Simulation summary

V_O near the interfaces of a Hf0.5Zr0.5O2/SiO2 bilayer on Si(001), 2.7 Å into the amorphous SiO2 from interface 2, the first interface of SiO2 with Hf0.5Zr0.5O2, at a site bonded to 2 Si
functional: r²SCAN
remark: one site in one model; one charge is only metastable; not converged with the cell's size; the same calculation in HSE06 missed its lab check
thermodynamic charge-state transition energy (+2/0) from the top of the silicon valence band: -0.25 eV